First-principles data

| crystal | symmetry | functional | cell volume per atom [Å³ per atom] |
|---|---|---|---|
| Li3Y13O10N6 | R-3m | r2SCAN | 14 |
| hexagonal ordered W₀.₈₇₅Mo₀.₁₂₅Te₂ | #187 | HSE06 | 27 |